First-principles data

r2SCAN run on MnZn15 (P-6m2) finished: formation energy = -0.02 eV atom⁻¹